| formula | symmetry | theory | mean atomic volume [Å³ per atom] |
|---|---|---|---|
| Hf3Te2 (hafnium telluride) | I4/mmm | HSE06+D3(BJ) | 23 |